Computed values

compound  case  theory  remark  quadrupole coupling C_Q of ¹⁷O [MHz]  field-gradient asymmetry η
a-InGaZnO$_{4}$  O atom (bonded to 2 In and 2 Zn; 3.89 Å from the defect) at interstitial H (charge +1; as a hydroxyl; nearest metals Zn at 2.2 Å, In at 2.5 Å, In at 2.6 Å, Ga at 2.6 Å and In at 2.7 Å)  r2SCAN meta-GGA  such values missed their lab check; a learned potential made the glass  -1.67  0.51